DFT results

GGA-PBE predicts that a (100) slab of Nb₂CTe (Imm2) (6.4 Å thick layer) has a surface energy γ of 0.7 J m⁻².
PET-MAD-S 1.6+D3(BJ) (machine-learned potential) gives a (100) slab of Al₄BSb₅ (Imm2) (8.4 Å thick layer) a surface energy γ of 0.8 J m⁻².
GGA-PBE predicts that a (001) slab of IrTe₂ (iridium ditelluride) (Pa3̄) (13.1 Å thick layer) has a surface energy γ of 0.4 J m⁻².
GGA-PBE gives a (010) slab of ScNb₂VB₄ (scandium niobium vanadium boride) (Amm2) (6.6 Å thick layer) a surface energy γ of 3.1 J m⁻².
r²SCAN predicts that a (112̄0) slab of CaZnO₂ (calcium zinc oxide) (R3̄m) (4.8 Å thick layer) has a surface energy γ of 1.6 J m⁻².
GGA-PBE gives the (010) surface of FeTi2S2Se2 (C2/m) (8.4 Å film) (remark: doubtful: it includes the strain energy of another functional's geometry) a surface energy γ of 0.8 J m⁻².
SevenNet-l3i5+D3(BJ) (machine-learned potential) predicts that a (010) slab of ordered In₀.₅Al₀.₅P₀.₅As₀.₅ (Cc) (12.2 Å thick layer) has a surface energy γ of 0.9 J m⁻².
GGA-PBEsol predicts that a (112̄0) slab of In₂AlAs₂Sb (P3m1) (4.3 Å thick layer) has a surface energy γ of 0.4 J m⁻².
vdW-DF-C09 gives the (111) surface of Rh (Fm-3m) (10.9 Å film) a surface energy γ of 2.8 J m⁻².
GGA-PBEsol gives a (010) slab of ordered NbAs₀.₅P₀.₅ (Pc) (14.5 Å thick layer) (remark: doubtful: it includes the strain energy of another functional's geometry) a surface energy γ of 2.2 J m⁻².
RPBE predicts that a (001) slab of rock-salt titanium nitride (4.2 Å thick layer) (remark: doubtful: it includes the strain energy of another functional's geometry) has a surface energy γ of 1.2 J m⁻².
vdW-DF gives a (110) slab of MnCo₃ intermetallic (Pmmm) (6.1 Å thick layer) (remark: doubtful: it includes the strain energy of another functional's geometry) a surface energy γ of 2.0 J m⁻².
r²SCAN gives a (110) slab of hawleyite (cadmium sulfide) (8.2 Å thick layer) a surface energy γ of 0.5 J m⁻².
r²SCAN gives a (112̄0) slab of InAlZnO₄ (indium aluminum zinc oxide) (R3m) (4.9 Å thick layer) a surface energy γ of 1.4 J m⁻².
r²SCAN predicts that a (112̄0) slab of KO₃Cl phase II (14.3 Å thick layer) has a surface energy γ of 0.2 J m⁻².
GGA-PBE predicts that a (100) slab of InGaAlAs₃ (indium gallium aluminum arsenide) (Imm2) (8.3 Å thick layer) has a surface energy γ of 0.6 J m⁻².